Simulation summary

According to PBEsol, the band of the Si-C stretch of CH3 bonded to Si (mixed with the motion of the slab's own bonds; 4 modes per cell) on amorphous SiO2 with 4.1 Si-CH3 per nm² (1.5 nm² cell) (remark: one small patch, and a learned potential made the glass) has a bond length averaged over the stretching bonds of 1.846 angstrom.